Simulation summary

Crystal  Symmetry  Method  Result
Mg₈In₅Ga  I4̄  r2SCAN  formation energy -0.04 eV atom⁻¹
Sr₈AgBi₅  I4̄  HSE06  theoretical Eg (direct) 1.30 eV; theoretical SOC-corrected band gap 0.78 eV; theoretical lowest direct bandgap including spin-orbit interaction 0.92 eV
PuZnPN  R3̄m  r2SCAN  net magnetization 0.71 T; spin polarization of the density of states at the Fermi level 100 %
Rb₄Au₂SbP  Amm2  r²SCAN+rVV10  elastic modulus c11 28.4 GPa; elastic modulus c12 5.6 GPa; elastic modulus c13 22.7 GPa; elastic modulus c22 45.4 GPa; elastic modulus c23 13.3 GPa; elastic modulus c33 42.2 GPa
Ba₄AgCuO₆  Cmcm  r2SCAN  mh* (∥ c) 1.2 m0; mh* (∥ b) 1.5 m0; m*h,a 2.1 m0
Li₂InGaS₄  I4̄  r²SCAN shifted to the HSE06 gap  long-wavelength refractive index 2.16; high-frequency dielectric constant ε∞ 4.67; 589 nm refractive index 2.25; long-wavelength birefringence 0.010; Δn(589 nm) 0.015; reciprocal dispersive power 18
La₂AuIn₂  C2/m  r2SCAN  real part of the dielectric function at 633 nm -0.10; imaginary relative permittivity (2nk) at 633 nm 19
LaCu₂O₄  I4₁/a  HSE06  theoretical Eg (direct) 1.77 eV
Y₂Au₄ZnGa₃  P4̄m2  r2SCAN  ε2 at 3 eV excluding the intraband (Drude) term 9.1; ε2 at 5 eV excluding the intraband (Drude) term 7.5
HfZrZn₁₇  R3m  r2SCAN  worst-axis ρ0λ 24.0 ×10⁻¹⁶ Ω m²
ScHfSe₃  C2/m  r2SCAN  DOS(EF) 0.35 per eV per atom
BaIrGeBi  P4/nmm  r²SCAN+rVV10  colour parameter L* 76; redness (a*) 1; color parameter b* 8; chroma (C*ab) 8
LaNiCuZn  R3m  r2SCAN  Fermi-level DOS projected onto La 5d orbitals (per eV per La atom) 1.23; Fermi-level DOS projected onto La 4f orbitals (per eV per La atom) 0.12; Fermi-level DOS projected onto Ni 3d orbitals (per eV per Ni atom) 0.55; Fermi-level DOS projected onto Cu 3d orbitals (per eV per Cu atom) 0.12; Fermi-level DOS projected onto Zn 3d orbitals (per eV per Zn atom) 0.015
Cs₂Zn₃Te₄  Ibam  r²SCAN+rVV10  mean Bader atomic volume of cesium 38.3 Å³; mean Bader atomic volume of zinc 16.6 Å³; mean Bader atomic volume of tellurium 44.8 Å³
CaMgGa₃  Cmcm  r2SCAN  R(450 nm) 49 %; R(550 nm) 49 %; R(633 nm) 54 %; R(650 nm) 53 %
C₁₅H₁₀Br₂O  P1̄  r²SCAN+rVV10  occupation n_4p per Br atom 5.0; mean energy of the filled bromine 4p states measured from the valence band edge -2.16 eV